Computed values

Task: estimate the OFR2 result for Ni3AuIn8 (Pm-3m) (remark: doubtful).
Answer: energy of mixing from AuIn2 and NiIn2 in the Fm-3m structure 6.129 meV/atom

Q: What does rSCAN give for NiAu3In8 (Pm-3m, #221) (remark: doubtful: it includes the strain energy of another functional's geometry)?
A: The energy of mixing from AuIn2 and NiIn2 in the Fm-3m structure is 0.451 meV/atom.

Task: estimate the DFT (PBEsol) result for NiAuIn4 (P4/mmm) (remark: doubtful: the cell and its end members may not have kept one structure).
Answer: energy of mixing from AuIn2 and NiIn2 in the Fm-3m structure 4.416 meV/atom